When Cd1 Se3 Zn2 (Cc, No. 9) is calculated with HSE06 hybrid DFT, the theoretical band gap is 1.97 eV.